Computed values

[r²SCAN+rVV10 on rev-vdW-DF2 geometries] bare rutile SnO2(110), ordered monolayer of the alcohol C12H26O (R-OH → RO* + H*, R = dodecyl, H* on a surface anion) (remark: not checked against measurements; sensitive to the slab's thickness; a small difference, which magnifies errors): reaction energy per added molecule (on going from 2.33 to 3.11 per nm², negative if favourable) = -2.4 eV
[optB88-vdW on rev-vdW-DF2 geometries] pristine Mo(110), ordered monolayer of the thiol C7H8S (R-SH → RS* + ½ H2, R = benzyl) (remark: not checked against measurements; a small difference, which magnifies errors): reaction energy per added molecule (on going from 3.58 to 4.09 per nm², negative if favourable) = -2.7 eV, reaction energy per added molecule (on going from 4.09 to 4.77 per nm², negative if favourable) = -2.2 eV
[optB88-vdW on rev-vdW-DF2 geometries] bare anatase TiO2(101), ordered monolayer of the alcohol C8H18O (R-OH → RO* + H*, R = octyl, H* on a surface anion) (remark: not checked against measurements; a small difference, which magnifies errors; at one density or more, protons moved, so the layer isn't quite the equation's product): reaction energy per added molecule (on going from 2.58 to 3.45 per nm², negative if favourable) = -1.8 eV
[r²SCAN+rVV10 on rev-vdW-DF2 geometries] pristine AlN(10-10), ordered monolayer of the phosphonic acid C12H24F3O3P (R-PO(OH)2 → RPO3H* + H*, R = 12,12,12-trifluorododecyl, H* on a surface anion) (remark: not checked against measurements; a small difference, which magnifies errors; at one density or more, protons moved, so the layer isn't quite the equation's product): reaction energy per added molecule (on going from 2.59 to 3.24 per nm², negative if favourable) = -8.7 eV
[BEEF-vdW on rev-vdW-DF2 geometries] pristine Ni(111), ordered monolayer of the thiol C8H18S (R-SH → RS* + ½ H2, R = octyl) (remark: not checked against measurements; a small difference, which magnifies errors): reaction energy per added molecule (on going from 3.85 to 4.81 per nm², negative if favourable) = -2.0 eV, reaction energy per added molecule (on going from 4.81 to 5.50 per nm², negative if favourable) = -1.9 eV
[BEEF-vdW on rev-vdW-DF2 geometries] 4H-SiC(0001), with one OH on each top Si atom, ordered monolayer of the aminosilane C6H17NSi (O-H* + R-SiMe2(NMe2) → O-SiMe2R* + HNMe2, R = ethyl) (remark: not checked against measurements; on the hexagonally stacked one of this polytype's two terraces; a small difference, which magnifies errors): reaction energy per added molecule (on going from 2.04 to 2.44 per nm², negative if favourable) = 1.8 eV, reaction energy per added molecule (on going from 2.44 to 3.05 per nm², negative if favourable) = -1.0 eV
[r²SCAN+rVV10 on rev-vdW-DF2 geometries] pristine Cu(100), ordered monolayer of the alcohol C18H38O (R-OH → RO* + ½ H2, R = octadecyl) (remark: not checked against measurements; a small difference, which magnifies errors): reaction energy per added molecule (on going from 3.94 to 4.51 per nm², negative if favourable) = -2.2 eV, reaction energy per added molecule (on going from 4.51 to 5.26 per nm², negative if favourable) = -2.2 eV
[BEEF-vdW on rev-vdW-DF2 geometries] bare tetragonal SrTiO3(001), SrO-ended, ordered monolayer of the amine C18H39N (R-NH2 → RNH2*, R = octadecyl) (remark: not checked against measurements; a small difference, which magnifies errors): reaction energy per added molecule (on going from 3.30 to 4.95 per nm², negative if favourable) = -1.5 eV
[optB88-vdW on rev-vdW-DF2 geometries] pristine Al(111), ordered monolayer of the phosphonic acid C18H39O3P (R-PO(OH)2 → RPO3* + H2, R = octadecyl) (remark: not checked against measurements; a thicker slab binds a little more weakly; a small difference, which magnifies errors; at one density or more, the molecules pull a cation off the surface, and may etch it): reaction energy per added molecule (on going from 4.15 to 4.84 per nm², negative if favourable) = -11.3 eV
[BEEF-vdW on rev-vdW-DF2 geometries] bare Ta(110), ordered monolayer of the sulfonic acid C10H5F17O3S (R-SO3H → RSO3* + ½ H2, R = 1H,1H,2H,2H-perfluorodecyl) (remark: not checked against measurements; a small difference, which magnifies errors): reaction energy per added molecule (on going from 2.61 to 3.26 per nm², negative if favourable) = -3.8 eV, reaction energy per added molecule (on going from 3.26 to 3.72 per nm², negative if favourable) = -2.1 eV
[r²SCAN+rVV10 on rev-vdW-DF2 geometries] bare wurtzite ZnO(10-10), ordered monolayer of the alcohol C18H38O (R-OH → RO* + H*, R = octadecyl, H* on a surface anion) (remark: not checked against measurements; a small difference, which magnifies errors; at one density or more, protons moved, so the layer isn't quite the equation's product): reaction energy per added molecule (on going from 2.98 to 3.98 per nm², negative if favourable) = -3.0 eV, reaction energy per added molecule (on going from 3.98 to 4.47 per nm², negative if favourable) = -3.3 eV
[optB88-vdW on rev-vdW-DF2 geometries] pristine RuO2(110), ordered monolayer of the amine C6H7N (R-NH2 → RNH2*, R = phenyl) (remark: not checked against measurements; r2SCAN+rVV10's magnetism here may be an artefact; a small difference, which magnifies errors; at one density or more, without spin, though the layer may be magnetic): reaction energy per added molecule (on going from 2.55 to 3.40 per nm², negative if favourable) = -1.6 eV, reaction energy per added molecule (on going from 3.40 to 5.10 per nm², negative if favourable) = -0.4 eV
[BEEF-vdW on rev-vdW-DF2 geometries] bare (001)-oriented monoclinic ZrO2 surface, ordered monolayer of the alcohol C12H26O (R-OH → RO* + H*, R = dodecyl, H* on a surface anion) (remark: not checked against measurements; the surface may rebuild to a lower form; a small difference, which magnifies errors; at one density or more, includes a rearrangement of the surface): reaction energy per added molecule (on going from 2.48 to 3.73 per nm², negative if favourable) = -1.9 eV
[BEEF-vdW on rev-vdW-DF2 geometries] H–Si(111) (one H on each surface Si), ordered monolayer of the alkene C8H7F9 (Si-H* + R-CH=CH2 → Si-CH2CH2R*, R = 1H,1H,2H,2H-perfluorohexyl) (remark: not checked against measurements; a small difference, which magnifies errors): reaction energy per added molecule (on going from 2.23 to 2.61 per nm², negative if favourable) = -1.4 eV, reaction energy per added molecule (on going from 2.61 to 3.13 per nm², negative if favourable) = -1.7 eV
[BEEF-vdW on rev-vdW-DF2 geometries] β-Si3N4(0001) surface with 6.0 OH/nm² and 6.0 NH/nm², ordered monolayer of the silanetriol C11H24O3Si (O-H* + R-Si(OH)3 → O-Si(OH)2R* + H2O, R = undec-10-enyl) (remark: not checked against measurements; the silanes aren't cross-linked; the uncoated surface has a lower, rebuilt form; a small difference, which magnifies errors): reaction energy per added molecule (on going from 2.00 to 4.00 per nm², negative if favourable) = -0.2 eV